Within r2SCAN+rVV10, the etch step (*N)3SiF + H2O(g) → (*N)2SiF(OH) + *NH (H2O breaking the Si-N back bond) on a-Si3N4 with 4.3 NH2/nm² and 4.3 NH/nm² (at the Si that starts bonded to F at 1.61, N at 1.74, N at 1.74 and N at 1.75 Å, whose 1.74 Å bond breaks, 1.16 nm² cell) (remark: one patch of a glass that a learned potential made; one site of one small amorphous model; the surface is metastable, as it has a lower form) is found to have a zero-point vibrational energy (ZPVE) correction to the barrier height from the adsorbed state of -0.07 eV, a ZPE correction to the transition-state energy relative to the separated reactants of 0.01 eV and a vibrational zero-point correction to ΔE_ads of the unreacted molecule of 0.08 eV. Within r2SCAN+rVV10, the reaction SiMe3* → SiMe2* + Me* (further dissociation; following SiMe3(NMe2) → SiMe3* + NMe2*; the grafted Si is bonded to three Cu of the surface) on Cu(111) clean surface (0.88 nm² cell) is found to have a ZPE correction to the barrier of -0.06 eV and a ZPE(final state) − ZPE(initial state) of -0.08 eV. Within r2SCAN+rVV10, the etch step (*O)2SiF2 + CHF3(g) → (*O)SiF3 + *OCHF2 (CHF3 breaking the Si-O back bond) on α-quartz SiO2(0001) surface with 9.7 geminal OH groups per nm² (1.44 nm² cell) is found to have a zero-point vibrational energy (ZPVE) correction to the barrier height from the adsorbed state of -0.02 eV, a ZPE correction to the transition-state energy relative to the separated reactants of 0.00 eV, a vibrational zero-point correction to ΔE_ads of the unreacted molecule of 0.02 eV and a ΔZPE of reaction, from isolated reactants to product of 0.06 eV. The etch step (*Si)2SiCl2 + HCl(g) → (*Si)SiCl3 + *SiH (HCl breaking the Si-Si back bond; once the site has reacted with 1 Cl2) on Si(100)-(2×1):Cl with one Cl on each dimer atom (1.18 nm² cell) was studied in r2SCAN+rVV10 (remark: includes the strain of a crowded layer), where its ΔE_ZPE for the barrier measured from the adsorbed state equals -0.07 eV, its zero-point energy correction to the transition-state energy, relative to the separated reactants equals -0.05 eV, its change in zero-point energy on adsorption, before reaction equals 0.02 eV and its ΔZPE of reaction (separated reactants → product) equals 0.08 eV. The reaction O-H* + Ru(EtCp)(dmpd) → O-Ru(EtCp)* + Hdmpd (first ligand exchange; dmpd = 2,4-dimethylpentadienyl) on hydroxylated monoclinic HfO2(-111), with 2.3 terminal OH and 2.3 bridging OH per nm² (1.31 nm² cell) was studied in r2SCAN+rVV10 (remark: the saddle may be that of another motion), where its ZPE(TS) − ZPE(adsorbed state) equals -0.04 eV and its zero-point energy correction to the transition-state energy relative to the separated reactants equals -0.04 eV. The reaction O-Hf(NEtMe)3* + H2O → O-Hf(NEtMe)2(OH)* + HNEtMe (co-reactant's ligand exchange; following O-H* + Hf(NEtMe)4 → O-Hf(NEtMe)3* + HNEtMe; the grafted Hf is bonded to one O and one OH of the surface) on amorphous Ta2O5 with 4.7 OH per nm² (1.27 nm² cell) was studied in r2SCAN+rVV10 (remark: one patch of a glass that a learned potential made), where its ZPE(TS) − ZPE(adsorbed state) equals -0.06 eV, its zero-point energy correction to the transition-state energy relative to the separated reactants equals 0.04 eV, its zero-point vibrational contribution to ΔE_ads in the pre-reaction state equals 0.11 eV and its zero-point energy correction to the reaction energy from the separated reactants to the separated products equals 0.10 eV. The ligand transfer F* + Hacac → acac* + HF, which hands acac to a top Sc atom (originally bonded to 5 F) on fivefold site of ScF3(100) (1.62 nm² cell) was studied in r2SCAN+rVV10, where its ΔE_ZPE for the barrier measured from the adsorbed state equals -0.10 eV, its zero-point energy correction to the transition-state energy, relative to the separated reactants equals -0.08 eV, its change in zero-point energy on adsorption, before reaction equals 0.03 eV and its zero-point energy correction to the reaction energy, from separated reactants to separated products equals -0.09 eV. The etch step *Al + *NH2 + HF(g) + NH3(g) → *Al-F + NH3(g) + NH3(g) (HF turning NH2 into NH3, with NH3 as the proton's relay) on AlN(0001), with NH2 on three in four of the top Al atoms and NH3 on the rest (1.00 nm² cell) was studied in r2SCAN+rVV10 (remark: the polar slab has an unscreened field), where its zero-point vibrational energy (ZPVE) correction to the barrier height from the adsorbed state equals 0.11 eV, its ZPE correction to the transition-state energy relative to the separated reactants equals 0.28 eV, its ZPVE correction to ΔE_coads of the two molecules in the pre-reaction state equals 0.17 eV and its zero-point energy correction to the reaction energy from separated reactants to separated products equals 0.01 eV.